Q: What does r²SCAN give for B substituting for Si at the coincidence NiSi2–α-quartz interface (Si-terminated NiSi2(111), O-terminated SiO2(0001)) (most stable site, one solute atom per 0.88 nm², matched at 7:4 surface cells, rotated by 19.1°, SiO2 strained by 2.4% and 2.4%) (remark: an idealized interface, with no sites tried inside the SiO2; the partner has distorted)?
A: The smallest B-Si spacing around the B solute is 2.08 Å, the smallest B-Ni spacing around the B solute is 2.26 Å, the net atomic charge of the B solute (Bader) is -1.23 e and the site volume of the B solute from Voronoi tessellation is 13.0 Å³.